When the reaction CHCH(O)CHC* + O* → CCHCH(C)O* + OH* on the Ir(111) surface is calculated with optB88-vdW//rev-vdW-DF2 (remark: not checked against measurements), the reaction energy with each species adsorbed separately is 0.34 eV.
When the reaction [C5H9O2]* + Hf(NMe2)4 → NMe2* + [C5H9O2]Hf(NMe2)3* (Hf(NMe2)4 = tetrakis(dimethylamido)hafnium) at a full inhibitor layer of pivalic acid (bound by tBuCOOH + OH* → C5H9O2* + H2O; 3.3 per nm²) on amorphous HfO2 with 6.7 OH/nm² (cell footprint 1.19 nm²) is calculated with ωB97M-V//r2SCAN+rVV10 (remark: not checked against measurements; a chelated product may be lower; a product has no bond to the surface, and might desorb; one patch of a glass that a learned potential made), the reaction energy with the products still adsorbed, referenced to the separated reactants is 0.25 eV.
We ran RPBE//rev-vdW-DF2 on the reaction Ti(CH3CH(CH3)O)3(CH3C(CH3)O)* → Ti(CH3CH(CH3)O)3* + CH3C(CH3)O* on Al-terminated γ-TiAl(110) (remark: this method puts whole depositions too far uphill) and found that its reaction energy with each species adsorbed separately is -0.26 eV.
When RhCl(CO)* dissociation to Rh(CO)* + Cl* at the (211) surface of rhodium is calculated with rev-vdW-DF2 (remark: this method puts whole depositions too far uphill), the reaction energy with each species adsorbed separately is -0.15 eV.
When the reaction P (adatom) + As (top layer) → P (top layer) + As (adatom) (an adatom's exchange into the top layer) on clean AlAs(110) (1.36 nm² cell) is calculated with RPBE//r2SCAN+rVV10 (remark: not checked against measurements), the reaction energy (ΔE_rxn) is -0.13 eV and the ΔE_r (product at best site found) is -0.27 eV.
When the reaction cod* → cyclo[CH2CH2CHCHCH2CHCHCH]* + H* on Cu(111) (cod: 1,5-cyclooctadiene) is calculated with optB88-vdW//rev-vdW-DF2 (remark: not checked against measurements), the reaction energy with each species adsorbed separately is 0.55 eV.
We ran optB88-vdW//r2SCAN+rVV10 on the reaction N-H* + Si2Cl6 → N-Si(SiCl3)Cl2* + HCl on amorphous Si3N4 with 4.3 NH2 and 4.3 NH per nm² (1.16 nm² cell) (remark: not checked against measurements; its edge-sharing tetrahedra may be unusually reactive; one patch of a glass that a learned potential made; the slab has a lower form) and found that its net reaction energy with reactants and products at infinite separation is -0.49 eV.
When the breakup of surface-bound Si3H8 into surface-bound SiH3SiHSiH3 and H fragments on (021)-oriented, Si-terminated C49 TiSi2 (crystal axes chosen so that a < c < b) is calculated with r2SCAN+rVV10//rev-vdW-DF2 (remark: not checked against measurements; an adsorbate has partly split), the reaction energy with each species adsorbed separately is -0.85 eV.
When the reaction MoCl5 → MoCl4* + Cl* at a full inhibitor layer of acetic acid (bound by AcOH → C2H3O* + O* + ½ H2; 3.9 per nm²), less one molecule per cell, on clean molybdenum (110) surface (cell footprint 1.54 nm²) is calculated with rev-vdW-DF2//r2SCAN+rVV10 (remark: not checked against measurements; its electronic state is in doubt; the inhibitors move aside, over an unknown barrier), the reaction energy with the products still adsorbed, referenced to the separated reactants is -4.15 eV.
When CH3C(CH)O(a) → CH3C(C)O(a) + H(a) on the Al-terminated (100) face of RuAl is calculated with optB88-vdW//rev-vdW-DF2 (remark: not checked against measurements), the reaction energy with each species adsorbed separately is 0.37 eV.
We ran r2SCAN+rVV10//rev-vdW-DF2 on CH2C(CH)OH* dissociation to CH2C(CH)O* + H* at the (111) surface of platinum (remark: not checked against measurements) and found that its reaction energy with each species adsorbed separately is 0.23 eV.
We ran optB88-vdW//r2SCAN+rVV10 on the reaction OMe* + SiMe3(NMe2) → NMe2* + SiMe3(OMe) (SiMe3(NMe2) = (dimethylamino)trimethylsilane) on α-cristobalite SiO2(101) with 4.9 OCH3 per nm² (1.63 nm² cell) (remark: not checked against measurements) and found that its reaction energy with the products still adsorbed, referenced to the separated reactants is -0.57 eV, its net reaction energy with reactants and products at infinite separation is 0.02 eV and its byproduct desorption energy, E_des is 0.59 eV.